Hf-site La complexed with Hf-site W in monoclinic HfO₂ (charge +2, spin 1/2, about C1 symmetry, nucleus: Hf with 7 O at 2.01 to 2.24 Å, 2.22 Å from the atom with the most spin) was studied in PBEsol on HSE06 geometries (remark: the isotropic part lacks core polarization), where its isotropic ¹⁷⁷Hf hyperfine coupling a equals -7.65 MHz and its axial ¹⁷⁷Hf hyperfine coupling b (A∥ = a + 2b) equals -0.33 MHz.